Computed values

r2SCAN ΔSCF on r2SCAN+rVV10 geometries predicts that an F atom (in C2F3; bonded to C; F-C 1.31 Å) of reacted hexafluorobutadiene (split into C2F3 (on N and Si), C2F2 (on N and Si) and F (on Si)) on bare (0001) face of beta-Si3N4 (adsorbed at a surface density of 0.67 × 10¹⁴ per cm²) (remark: not checked against measurements; the surface is metastable, as it has a lower form; other products may be lower; less sure, as electrons probably drifted into a level that the hole pulls down) has a F 1s binding energy shift with respect to the F–C (1.35 Å) F of the free C4F6 molecule of -0.14 eV and a final-state (screening) part of the F 1s shift (relative to F bonded to C in gaseous C4F6, F-C 1.35 Å) of -1.97 eV.
HSE06 ΔSCF on r2SCAN+rVV10 geometries predicts that an F atom (bonded to C, and to Hf of the surface) of intact adsorbed CHF3 on amorphous HfO2 with 6.7 F per nm² (coverage 0.84 per nm²) (remark: not checked against measurements; one small patch, and a learned potential made the glass; the surface is metastable, as it has a lower form) has a ΔBE(F 1s) vs. F bonded to C in CHF3(g) of -0.28 eV.
r2SCAN ΔSCF on r2SCAN+rVV10 geometries gives an F atom (bonded to Cl) of intact adsorbed ClF3 on hydroxyl-covered monoclinic ZrO2(-111) with a bridging OH density of 4.5 × 10¹⁴ cm⁻² (adsorbed at a surface density of 0.75 × 10¹⁴ per cm²) (remark: not checked against measurements; at best metastable, as a reacted form is lower; less sure, as electrons probably drifted into a level that the hole pulls down) a F 1s core-level binding energy shift ΔEB referenced to F in the 1.61 Å F–Cl bond of the free ClF3 molecule of -6.13 eV and a final-state (screening) part of the F 1s shift (relative to F bonded to Cl in gaseous ClF3, 1.61 Å from its heavy neighbour) of -2.49 eV.
HSE06 ΔSCF on r2SCAN+rVV10 geometries predicts that an F atom (bonded to 2 Al of the surface) of reacted F2 (split into 2 × F (on Al)) on bare AlN(10-10) (coverage 1.08 per nm²) (remark: not checked against measurements; other products may be lower) has a F 1s core-level shift (CLS) from F bonded to F in the free F2 molecule of -5.20 eV.
PBEsol ΔSCF on r2SCAN+rVV10 geometries predicts that an F atom (bonded to Si, and to Ga of the surface; F-Si 1.92 Å, F-surface Ga 1.92 Å) of intact adsorbed SiF4 on bare GaN(10-10) (coverage 1.01 per nm²) (remark: not checked against measurements; partly dissociated, with a bond stretched by over 18%) has a ΔBE(F 1s) vs. F bonded to Si in SiF4(g) of -3.94 eV.
PBEsol ΔSCF on r2SCAN+rVV10 geometries predicts that an F atom (in a molecule with no bond to the surface; bonded to C; one of 3 alike) of intact adsorbed CF3COOH on α-cristobalite SiO2(101) with 2.4 OSiMe3 and 2.4 OH per nm² (coverage 0.61 per nm²) (remark: not checked against measurements; one of several forms of this termination; at best metastable, as a reacted form is lower) has a ΔBE(F 1s) vs. F bonded to C in CF3COOH(g) of -1.16 eV.
r2SCAN ΔSCF on r2SCAN+rVV10 geometries gives an F atom (in F5Mo; bonded to Mo; F-Mo 1.85 Å) of reacted MoF6 (split into F5Mo (on O and Sn) and F (on Sn)) on bare rutile-phase SnO2 (110) substrate (adsorbed at a surface density of 0.78 × 10¹⁴ per cm²) (remark: not checked against measurements; other products may be lower; less sure, as electrons probably drifted into a level that the hole pulls down) a ΔBE(F 1s) vs. F bonded to Mo in MoF6(g) of -1.94 eV and a final-state component ΔE_final of the F 1s shift from F bonded to Mo in MoF6 gas of -1.64 eV.
r2SCAN ΔSCF on r2SCAN+rVV10 geometries gives an F atom (bonded to Ti of the surface) of reacted hexafluorobutadiene (split into C4F5 (on Ti) and F (on Ti)) on clean TiN(100) (adsorbed at a surface density of 0.86 × 10¹⁴ per cm²) (remark: not checked against measurements; other products may be lower) an EB(F 1s) plus adsorbate-free surface work function, minus EB of F bonded to C in gaseous C4F6 (F–C 1.35 Å) of -7.06 eV, an initial-state part of the F 1s shift (relative to F bonded to C in gaseous C4F6, F-C 1.35 Å, after adding the adsorbate-free surface's work function) of -3.80 eV and a final-state (screening) part of the F 1s shift (relative to F bonded to C in gaseous C4F6, F-C 1.35 Å, after adding the adsorbate-free surface's work function) of -3.26 eV.
HSE06 ΔSCF on r2SCAN+rVV10 geometries predicts that an F atom (in F6Mo; bonded to Mo; accepting an H bond from O; one of 5 alike) of reacted MoF6 (split into F5Mo (on Ge) and F (on Si)) on Si0.5Ge0.5(100) with all dimers as OH–Si–Ge–H, alternating in orientation along the row (adsorbed at a surface density of 0.82 × 10¹⁴ per cm²) (remark: not checked against measurements; one random arrangement of the alloy; other products may be lower; less sure, as electrons probably drifted into a level that the hole pulls down) has a ΔBE(F 1s) vs. F bonded to Mo in MoF6(g) of -4.15 eV.